Simulation summary

r²SCAN+rVV10 predicts that the band of the symmetric C-H stretch of CH3 bonded to C (mixed with the symmetric C-H stretch of CH2 bonded to C and O; one mode per cell) at the reacting site after the step O-H* + SiMe3(OEt) → O-SiMe2(OEt)* + CH4 on a-SiO$_2$ with 4.1 surface OH sites per nm² (1.5 nm² surface cell) (remark: such values missed their lab check in r2SCAN+rVV10; one small patch, and a learned potential made the glass; the product may have lower forms) has a harmonic vibrational wavenumber ν̃ of 3027 cm^-1, an anharmonic wavenumber ν̃_anh (Morse approximation) of 2901 cm^-1 and a harmonic frequency with H replaced by D of 2175 cm^-1.